crystal  space group  method  bulk modulus B [GPa]
Ag₅Au intermetallic  Amm2  r²SCAN  110
CaPd₄ZnAl₂ intermetallic  R3̄m  r²SCAN  87
BiTiSbO₆  P312  r²SCAN  149
Ca2RhIrN2  Pmmm  r²SCAN  109
C₁₂H₁₂Ho₂N₂O₁₆  P1̄  r2SCAN+rVV10  36
LaSc(PO₄)₂  P3̄m1  r²SCAN  120
Ni₂CuGe₄ (nickel copper germanide)  R3̄m  r²SCAN  121
CaScPt₂Ga₂ intermetallic  P3̄m1  r²SCAN  88
Ca₃YZr₂As₆ (calcium yttrium zirconium arsenide)  C2/m  r²SCAN  71
Zr2Pd2AlBi  I-42d  r²SCAN  120
LaYO2Te  I4mm  r²SCAN  78
Ba₂AlGe₂ (barium aluminum germanide)  Ibam  r²SCAN  34
La₂SeF₄  P4₂/mnm  r²SCAN  96
Ti₄C₂BiSb  P6̄m2  r²SCAN  133
ScTa₄C₄ (scandium tantalum carbide)  I4/m  r²SCAN  246
C₁₀H₁₂N₂O₆SZn  C2/c  r2SCAN+rVV10  22
Ba₃Sr₃Ca intermetallic  P6₃/m  r²SCAN  11
Sc₄Pt₃Al₁₆ intermetallic  P4/mmm  r²SCAN  109
ThCoSn intermetallic  P6̄2m  r²SCAN  117
Nd₂Ni₂Cd intermetallic  P4/mbm  r²SCAN  73
BaSrPd₂P₂ (barium strontium palladium phosphide)  P3̄m1  r²SCAN  77
Sr₃Pd₂Bi₃ intermetallic  Cmcm  r2SCAN+rVV10  53
CaSb2F8  C2/m  r2SCAN+rVV10  33
Ca₃ZnON₂  P4/mmm  r²SCAN  96